First-principles data

[r2SCAN+rVV10] Ga2Sb2Te5 in P3m1: theoretical least direct gap = 0.52 eV